First-principles data

Formula; System; Theory; Remark; log10[uptake rate on Rh(111) / uptake rate on HfO2] at 250 °C; log10[uptake rate on Rh(111) / uptake rate on HfO2] at 400 °C
bare Rh(111) surface relative to amorphous HfO2 with 6.7 OH nm⁻²; initial uptake of MoO2Cl2 with no inhibitor, precursor pressure of 10 Pa; transition-state theory on optB88-vdW//r2SCAN+rVV10 (no better than guessing on published processes); "r2SCAN+rVV10 missed its lab check on sticking probabilities; first steps on ideal surfaces, not a film's selectivity; one patch of a glass that a learned potential made; this approach missed its lab check on selectivity; uptake on Rh(111) may be too high"; 0.0; 0.0